First-principles data

At the transition-state theory on RPBE//r2SCAN+rVV10 level, the reaction O-H* + O-ZrBr3* → (O)2ZrBr2* + HBr (later ligand exchange; following O-H* + ZrBr4 → O-ZrBr3* + HBr; the grafted Zr is bonded to two O and one OH of the surface) on hydroxylated monoclinic ZrO2(-111), with 4.5 bridging OH per nm² (1.33 nm² cell) (remark: r2SCAN+rVV10 missed its lab check on barriers; may be largely strain; the products lie above the transition state; the saddle may be that of another motion) shows a decadic logarithm of the kinetic constant in 1/s for an intermediate crossing the barrier at 100 °C of -3.6, a decadic logarithm of the kinetic constant in 1/s for an intermediate crossing the barrier at 200 °C of 0.0, a decadic logarithm of the kinetic constant in 1/s for an intermediate crossing the barrier at 300 °C of 2.4 and a decadic logarithm of the kinetic constant in 1/s for an intermediate crossing the barrier at 400 °C of 4.0.
At the PBEsol on r2SCAN geometries level, Pd substituted at the Ru position in non-crystalline Ru50Ti50 (arithmetic mean over sites) (remark: not checked against measurements; a learned potential made the glass; sites were chosen for an easy hop of the host's atom) shows a vacancy binding energy, Eb, with a neighbouring Ru vacancy (positive if attractive) of 0.06 eV and an activation barrier for a jump into an adjacent vacant Ru site of 0.42 eV.